Computed values

diffusion of the interstitial H along the coincidence interface of Si-terminated NiSi2(111) with N-terminated TiN(111), matched at 7:12 surface cells, rotated by 10.9°, TiN strained by -2.8% and -2.8% by DFT (r2SCAN) (remark: this method missed its lab check; an idealized interface) => energy change on moving the defect from bulk NiSi₂ to the boundary (negative if energetically favourable) -1.77 eV